According to DD-PBE0 on r2SCAN geometries, an La atom dissolved interstitially in amorphous Zr2Al2O7 (q = +3 e, Fermi level in mid-gap, arithmetic mean over the global-minimum sites of the cells) (remark: not checked against measurements; a learned potential made the glass) has a dissolution energy with respect to a free La atom of -9.05 eV.